Simulation summary

When TiN(001) on ZrO2(001) (tetragonal zirconia structure) is calculated with r2SCAN+rVV10, the interfacial separation is 1.99 Å.
When CuPd (110) on HfO₂ (101) (tetragonal zirconia structure) is calculated with r2SCAN+rVV10, the interfacial separation is 1.70 Å.
When Mo(110) on YAlO3(001) (orthorhombic perovskite structure) is calculated with r2SCAN+rVV10, the interfacial separation is 1.61 Å.
When Mo (110) on CaTiO₃ (100) (orthorhombic perovskite structure) is calculated with r2SCAN+rVV10, the interfacial separation is 1.45 Å.
When Ag (001) on HfO₂ (1̄11) (baddeleyite structure) is calculated with r2SCAN+rVV10, the interfacial separation is 1.94 Å.
We ran r2SCAN+rVV10 on Pd(111) on CaF2(111) (fluorite structure) and found that its interfacial separation is 2.44 Å.
We ran r2SCAN+rVV10 on Ru (0001) on Y₂SiO₅ (1̄11) (X2 oxyorthosilicate structure) and found that its interfacial separation is 2.12 Å.
When Hf (0001) on YF₃ (111) (β-YF3 structure) is calculated with r2SCAN+rVV10, the interfacial separation is 1.42 Å.
When Sb (0001) on Sc₂O₃ (110) (bixbyite structure) is calculated with r2SCAN+rVV10, the interfacial separation is 2.22 Å.
We ran r2SCAN+rVV10 on Pb (111) on LaInO₃ (010) (orthorhombic perovskite structure) and found that its interfacial separation is 2.01 Å.
When TiAl (101) on NiGe (210) (MnP structure) is calculated with r2SCAN+rVV10, the interfacial separation is 1.86 Å.
When Fe (110) on NaF (110) (rock salt structure) is calculated with r2SCAN+rVV10, the interfacial separation is 2.40 Å.
When Ca (001) on Pt₂Si (100) (ThH2 structure) is calculated with r2SCAN+rVV10, the interfacial separation is 1.89 Å.
We ran r2SCAN+rVV10 on In(101) on KMgF3(110) (cubic perovskite structure) and found that its interfacial separation is 2.54 Å.
When Pt (111) on BaWO₄ (101) (scheelite structure) is calculated with r2SCAN+rVV10, the interfacial separation is 2.33 Å.
We ran r2SCAN+rVV10 on CuPd (110) on LiCl (110) (rock salt structure) and found that its interfacial separation is 2.48 Å.
We ran r2SCAN+rVV10 on Ta (110) on SnO2-terminated BaSnO₃ (001) (cubic perovskite structure) and found that its interfacial separation is 1.87 Å.
When CuAu (101) on Al₂O₃ (112̄0) (corundum structure) is calculated with r2SCAN+rVV10, the interfacial separation is 1.95 Å.
When Mo (110) on IrSi (011) (MnP structure) is calculated with r2SCAN+rVV10, the interfacial separation is 1.89 Å.
When Sr(001) on ZrO2(001) (baddeleyite structure) is calculated with r2SCAN+rVV10, the interfacial separation is 1.58 Å.
When Mo(110) on SnO2(110) (rutile structure) is calculated with r2SCAN+rVV10, the interfacial separation is 1.51 Å.
We ran r2SCAN+rVV10 on Sn (100) on Ga₂O₃ (112̄0) (corundum structure) and found that its interfacial separation is 2.16 Å.
When Cu₃Au (111) on TiSi-terminated Ti₅Si₃ (101̄1) (Mn5Si3 structure) is calculated with r2SCAN+rVV10, the interfacial separation is 1.04 Å.
We ran r2SCAN+rVV10 on Fe (110) on CaF₂ (111) (fluorite structure) and found that its interfacial separation is 2.34 Å.
When Sn (100) on Ca-terminated CaZrO₃ (010) (orthorhombic perovskite structure) is calculated with r2SCAN+rVV10, the interfacial separation is 2.63 Å.
When Cr (110) on ZnO (112̄0) (wurtzite structure) is calculated with r2SCAN+rVV10, the interfacial separation is 1.24 Å.
When Pd(111) on SiO2(001) (α-cristobalite structure) is calculated with r2SCAN+rVV10, the interfacial separation is 1.65 Å.
We ran r2SCAN+rVV10 on Sn (100) on LaInO₃ (001) (orthorhombic perovskite structure) and found that its interfacial separation is 2.01 Å.
When Rh (001) on ZrO₂ (1̄11) (baddeleyite structure) is calculated with r2SCAN+rVV10, the interfacial separation is 1.52 Å.
When Pb (001) on BaWO₄ (101) (scheelite structure) is calculated with r2SCAN+rVV10, the interfacial separation is 2.94 Å.
When Rh (111) on GaPO₄ (011̄2) (berlinite structure) is calculated with r2SCAN+rVV10, the interfacial separation is 2.03 Å.
When Ag (001) on KCl (110) (rock salt structure) is calculated with r2SCAN+rVV10, the interfacial separation is 2.80 Å.